Calculated properties

amorphous Si2N2O with 1.7 NH2, 3.4 OH and 3.4 NH per nm², C atom (bonded to 3 H and In; one of 3 alike) of intact adsorbed InMe3, coverage 0.85 per nm² by r2SCAN ΔSCF on r2SCAN+rVV10 geometries (remark: not checked against measurements; one small patch, and a learned potential made the glass; the surface is metastable, as it has a lower form) → core-level C 1s binding-energy shift (relative to C bonded to 3 H and In in gaseous InMe3) -1.19 eV, initial-state part of the C 1s shift (relative to C bonded to 3 H and In in gaseous InMe3) -0.29 eV, final-state (screening) part of the C 1s shift (relative to C bonded to 3 H and In in gaseous InMe3) -0.90 eV
β-Si<sub>3</sub>N<sub>4</sub>(0001) slab terminated by 6.0 NH<sub>2</sub> and 6.0 NH per square nanometer of surface, C atom (in C8H21N3Ta; bonded to 3 H and C; one of 5 alike) of the adsorbed product of the step N-Ta(NtBu)(NEt2)2* + NH3 → N-Ta(NtBu)(NH2)(NEt2)* + HNEt2 (earlier: Ta(NtBu)(NEt2)3 binds at N-H and loses NEt2 as HNEt2), adsorbed at an areal density of 0.67/nm² by r2SCAN ΔSCF on r2SCAN+rVV10 geometries (remark: not checked against measurements; the product may have lower forms) → core-level C 1s binding-energy shift (relative to C bonded to 3 H and C in gaseous Ta(NtBu)(NEt2)3, C-C 1.53 Å) -0.67 eV, initial-state part of the C 1s shift (relative to C bonded to 3 H and C in gaseous Ta(NtBu)(NEt2)3, C-C 1.53 Å) -0.03 eV, final-state (screening) part of the C 1s shift (relative to C bonded to 3 H and C in gaseous Ta(NtBu)(NEt2)3, C-C 1.53 Å) -0.64 eV
hydroxylated monoclinic ZrO<sub>2</sub>(-111) surface (4.5 bridging OH/nm²), C atom (in C6H16HfN2; bonded to 3 H and N; one of 2 alike) of the adsorbed product of the step O-H* + O-Hf(NEtMe)3* → (O)2Hf(NEtMe)2* + HNEtMe (earlier: Hf(NEtMe)4 binds at O-H and loses NEtMe as HNEtMe), adsorbed at an areal density of 0.75/nm² by PBEsol ΔSCF on r2SCAN+rVV10 geometries (remark: not checked against measurements; the product may have lower forms) → core-level C 1s binding-energy shift (relative to C bonded to 3 H and N in gaseous Hf(NEtMe)4, a mean over 4 such atoms) -0.78 eV
gaseous ethylmethylamine (HNEtMe), C atom (bonded to 2 H, N and C), isolated gas-phase molecule by all-electron r2SCAN ΔSCF on r2SCAN+rVV10 geometries → core-level C 1s binding-energy shift (relative to C bonded to 4 H in gaseous CH4) 0.46 eV
diamond(111), with one H on each top C atom, C atom (in C2H5Zn; bonded to 3 H and C) of the adsorbed product of the step C-H* + ZnEt2 → C-ZnEt* + C2H6, adsorbed at an areal density of 1.14/nm² by PBEsol ΔSCF on r2SCAN+rVV10 geometries (remark: not checked against measurements; the product may have lower forms) → core-level C 1s binding-energy shift (relative to C bonded to 3 H and C in gaseous ZnEt2) -1.36 eV
fluorinated monoclinic HfO<sub>2</sub>(001) with 7.6 × 10¹⁴ bridging F atoms/cm², C atom (bonded to H and 3 F) of intact adsorbed CHF3, adsorbed at an areal density of 0.95/nm² by r2SCAN ΔSCF on r2SCAN+rVV10 geometries (remark: not checked against measurements; one of several forms of this termination; the surface is metastable, as it has a lower form; less sure, as electrons probably drifted into a level that the hole pulls down) → core-level C 1s binding-energy shift (relative to C bonded to H and 3 F in gaseous CHF3) -0.85 eV, final-state (screening) part of the C 1s shift (relative to C bonded to H and 3 F in gaseous CHF3) -1.44 eV
wurtzite (B4) ZnO with a bare (10-10) surface, C atom (in CH3; bonded to 3 H, and to Zn of the surface) of the adsorbed product of the step AlMe3 → AlMe2* + Me*, adsorbed at an areal density of 0.75/nm² by HSE06 ΔSCF on r2SCAN+rVV10 geometries (remark: not checked against measurements; the product may have lower forms) → core-level C 1s binding-energy shift (relative to C bonded to 3 H and Al in gaseous AlMe3) -1.66 eV
clean α-Al<sub>2</sub>O<sub>3</sub>(0001), C atom (in C3H9OSi; bonded to 3 H and Si; one of 2 alike) of reacted SiMe3(OMe) (split into C3H9OSi (on Al and O) and CH3 (on Al)), adsorbed at an areal density of 0.73/nm² by r2SCAN ΔSCF on r2SCAN+rVV10 geometries (remark: not checked against measurements; other products may be lower) → core-level C 1s binding-energy shift (relative to C bonded to 3 H and Si in gaseous SiMe3(OMe)) -0.40 eV
Si0.5Ge0.5(100)-(2×1), with one H on each dimer atom, C atom (in C4H10AlO; bonded to 3 H and C; one of 2 alike) of the adsorbed product of the step Si-H* + AlMe2(OiPr) → Si-AlMe(OiPr)* + CH4, coverage 0.82 per nm² by r2SCAN ΔSCF on r2SCAN+rVV10 geometries (remark: not checked against measurements; one random arrangement of the alloy; the product may have lower forms) → core-level C 1s binding-energy shift (relative to C bonded to 3 H and C in gaseous AlMe2(OiPr)) -1.02 eV, initial-state part of the C 1s shift (relative to C bonded to 3 H and C in gaseous AlMe2(OiPr)) 0.17 eV, final-state (screening) part of the C 1s shift (relative to C bonded to 3 H and C in gaseous AlMe2(OiPr)) -1.19 eV
dried amorphous SiO<sub>2</sub> substrate with exposed, strained silicon sites and 1.4 × 10¹⁴ free OH groups per cm², C atom (bonded to 2 H and 2 C; C-C 1.51 to 1.52 Å) of intact adsorbed (benzene)(1,3-cyclohexadiene)ruthenium, adsorbed at an areal density of 0.69/nm² by r2SCAN ΔSCF on r2SCAN+rVV10 geometries (remark: not checked against measurements; one small patch, and a learned potential made the glass; the surface is metastable, as it has a lower form) → core-level C 1s binding-energy shift (relative to C bonded to 2 H and 2 C in gaseous Ru(C6H6)(chd)) 1.61 eV, initial-state part of the C 1s shift (relative to C bonded to 2 H and 2 C in gaseous Ru(C6H6)(chd)) 2.20 eV, final-state (screening) part of the C 1s shift (relative to C bonded to 2 H and 2 C in gaseous Ru(C6H6)(chd)) -0.59 eV
bare NiSi (010) substrate (Pnma axes, b < a, c), C atom (bonded to 3 H and C; one of 2 alike) of intact adsorbed ZnEt2, adsorbed at an areal density of 0.44/nm² by r2SCAN ΔSCF on r2SCAN+rVV10 geometries (remark: not checked against measurements; the thin slab distorts; the surface is metastable, as it has a lower form; at best metastable, as a reacted form is lower) → core-level C 1s binding-energy shift (relative to C bonded to 3 H and C in gaseous ZnEt2, after adding the adsorbate-free surface's work function) -1.60 eV, initial-state part of the C 1s shift (relative to C bonded to 3 H and C in gaseous ZnEt2, after adding the adsorbate-free surface's work function) 0.55 eV, final-state (screening) part of the C 1s shift (relative to C bonded to 3 H and C in gaseous ZnEt2, after adding the adsorbate-free surface's work function) -2.15 eV
clean Ru(0001), C atom (in C6H18N3Ti; bonded to 3 H and N; C-N 1.44 Å) of the adsorbed product of the step Ti(NMe2)4 → Ti(NMe2)3* + NMe2*, adsorbed at an areal density of 0.99/nm² by RPBE ΔSCF on r2SCAN+rVV10 geometries (remark: not checked against measurements; the product may have lower forms; the hole is probably overscreened in this small cell) → core-level C 1s binding-energy shift (relative to C bonded to 3 H and N in gaseous Ti(NMe2)4, a mean over 8 such atoms, after adding the adsorbate-free surface's work function) -0.37 eV